First-principles data

Q: What does r2SCAN meta-GGA give for a neutral In-on-As antisite (site 5 of 5) in In7GaAs7Sb (Cm) (32-atom cell)?
A: The avg. 1NN radial relaxation around the defect (+ outward, − inward) is 0.122 angstrom and the displacement d_max of the most displaced host atom is 0.260 angstrom.

Q: What does r2SCAN meta-GGA give for a neutral O-site vacancy (next to 1 Cr) in Ba2CaCr2O6 (I4/mmm, tetragonal) (supercell size: 44 atoms)?
A: The avg. 1NN radial relaxation around the defect (+ outward, − inward) is 0.195 angstrom and the displacement d_max of the most displaced host atom is 0.195 angstrom.

Task: estimate the r2SCAN meta-GGA result for a neutral Sc-on-Bi antisite in ScBiO3 (P-1) (30-atom cell) (remark: doubtful: the cells may differ in a second way, such as a distortion that only some of them made, so their differences needn't come from the stated change).
Answer: avg. 1NN radial relaxation around the defect (+ outward, − inward) -0.165 angstrom and displacement d_max of the most displaced host atom 0.536 angstrom

Q: What does r2SCAN meta-GGA give for a neutral Sc-on-Sb antisite in Sc10Ga3Sb3 (P-62m) (32-atom cell)?
A: The avg. 1NN radial relaxation around the defect (+ outward, − inward) is -0.006 angstrom and the displacement d_max of the most displaced host atom is 0.227 angstrom.

Q: What does r2SCAN meta-GGA give for a neutral P-site vacancy (site 3 of 4) in Ga5AlP6 (Pmm2, orthorhombic) (supercell size: 24 atoms)?
A: The avg. 1NN radial relaxation around the defect (+ outward, − inward) is -0.174 angstrom and the displacement d_max of the most displaced host atom is 0.306 angstrom.

Q: What does r2SCAN+D3(BJ) give for a neutral Se vacancy (site 3 of 7) in Hf2Ta2Se7Te (Pm) (24-atom cell)?
A: The avg. 1NN radial relaxation around the defect (+ outward, − inward) is 0.428 angstrom and the displacement d_max of the most displaced host atom is 0.512 angstrom.

Q: What does r2SCAN meta-GGA give for a neutral Co-site vacancy in Hf2V3Co (R-3m, rhombohedral) (supercell size: 24 atoms)?
A: The avg. 1NN radial relaxation around the defect (+ outward, − inward) is -0.133 angstrom and the displacement d_max of the most displaced host atom is 0.149 angstrom.

Task: estimate the r2SCAN meta-GGA result for a neutral K-site vacancy in KNa2Au3As2 (R-3m, rhombohedral) (supercell size: 32 atoms).
Answer: avg. 1NN radial relaxation around the defect (+ outward, − inward) -0.111 angstrom and displacement d_max of the most displaced host atom 0.419 angstrom

Q: What does r2SCAN meta-GGA give for a neutral Ga-site vacancy (site 1 of 3) in Ga5AlN6 (C222, orthorhombic) (supercell size: 24 atoms) (remark: doubtful: the cell, or its vacuum, may be too small for this result)?
A: The avg. 1NN radial relaxation around the defect (+ outward, − inward) is 0.472 angstrom and the displacement d_max of the most displaced host atom is 0.812 angstrom.

Q: What does r2SCAN meta-GGA give for a neutral Co-site vacancy (next to 6 Co, 4 Cu and 2 Ni) in Co4NiCu3 (R-3m, rhombohedral) (supercell size: 32 atoms)?
A: The avg. 1NN radial relaxation around the defect (+ outward, − inward) is -0.030 angstrom and the displacement d_max of the most displaced host atom is 0.055 angstrom.

Task: estimate the r2SCAN meta-GGA result for a neutral Ga-site vacancy in Ti5GaSi2 (I4/mcm, tetragonal) (supercell size: 32 atoms).
Answer: avg. 1NN radial relaxation around the defect (+ outward, − inward) 0.020 angstrom and displacement d_max of the most displaced host atom 0.057 angstrom

Task: estimate the HSE06 hybrid DFT result for a neutral O-site vacancy (site 5 of 5) in lutetium pyrosilicate (Lu2Si2O7) (P21/m, monoclinic) (supercell size: 44 atoms).
Answer: avg. 1NN radial relaxation around the defect (+ outward, − inward) -0.158 angstrom and displacement d_max of the most displaced host atom 0.160 angstrom